When Sn<sub>3</sub>La<sub>4</sub> (I-43d, #220) is calculated with r2SCAN, the bulk modulus B is 48 GPa.
When TiVO4F·H2O (P1) is calculated with r²SCAN+D4, the bulk modulus B is 48 GPa.